Simulation summary

At the HSE06 with spin–orbit coupling level, electrons as charge carriers in monoclinic ScTaO4 in C2/c shows a Seebeck coefficient S at T = 300 K and doping concentration 1e+18 cm⁻³ of -610 μV K⁻¹, a Seebeck coefficient S at T = 300 K and doping concentration 1e+19 cm⁻³ of -413 μV K⁻¹, a Seebeck coefficient S at T = 300 K and doping concentration 1e+20 cm⁻³ of -223 μV K⁻¹ and a Seebeck coefficient S at T = 300 K and doping concentration 1e+21 cm⁻³ of -91 μV K⁻¹. At the r²SCAN with spin–orbit coupling level, electrons as charge carriers in half-Heusler ScNiBi in F-43m (remark: The undoped crystal's own electrons and holes change the coefficient by 10 μV/K or more up to 10¹⁹ per cm³ at 300 K, up to 10²⁰ at 600 K and up to 10²⁰ at 900 K, and the second set's often at heavier doping and lower temperature too. Those values, of which some even have their sign reversed, hang on the gap, and on giving electrons and holes the same relaxation time. HSE06 gives these bands a gap of 0.18 eV) shows a peak thermoelectric power factor per relaxation time at 300 K of 21 ×10¹⁰ W/(m K² s), a peak thermoelectric power factor per relaxation time at 600 K of 53 ×10¹⁰ W/(m K² s) and a peak thermoelectric power factor per relaxation time at 900 K of 88 ×10¹⁰ W/(m K² s). At the r²SCAN with spin–orbit coupling level, holes in cubic SrSnO3 in Pm-3m shows a peak thermoelectric power factor per relaxation time at 300 K of 31 ×10¹⁰ W/(m K² s), a peak thermoelectric power factor per relaxation time at 600 K of 61 ×10¹⁰ W/(m K² s) and a peak thermoelectric power factor per relaxation time at 900 K of 81 ×10¹⁰ W/(m K² s). At the r²SCAN level, tetragonal FeBON in P4/nmm (remark: has imaginary modes; without LO-TO splitting) shows a top zone-centre optical mode of 1168 1/cm. At the r²SCAN+rVV10 and r²SCAN level, RhSF in P3m1 shows a frequency of the strongest IR mode of 254 1/cm, a highest infrared intensity among the vibrational modes of 701 km/mol, a ΣI_IR of 838 km/mol and a max. polar LO freq. of 472 1/cm. According to r²SCAN, cubic Er6Cu16Al7 in Fm-3m has a pressure derivative of the highest mode frequency of 5.4 cm-1/GPa, a mode gamma of the highest-energy phonon of 1.71 and an incompressibility of 106 GPa. According to r²SCAN, tetragonal Ru2Si3 has a max. longitudinal piezo coefficient e of 2.24 C/m², a maximum longitudinal piezoelectric strain coefficient of 9.6 pC/N, a largest shear piezoelectric strain coefficient of 34.4 pC/N, an abs(dh) of 0.0 pC/N, a maximum longitudinal piezoelectric voltage coefficient g33* of 10.4 mV m/N and a maximum thickness-mode electromechanical coupling coefficient k_t² of 1.5 %. At the r²SCAN level, β-MnS in F-43m shows a maximum phonon frequency of 348 1/cm, a centroid of the phonon DOS of 204 1/cm, a TD derived from the average phonon frequency of 392 K, a largest gap in the phonon spectrum of 52 1/cm, a zero-point energy of 38.0 meV/atom and a specific heat cv at 298 K of 0.521 J g⁻¹ K⁻¹. As measured, MnS (NaCl structure, Fm-3m) has a Debye temperature of 420 K (from elastic constants, from measured elastic constants).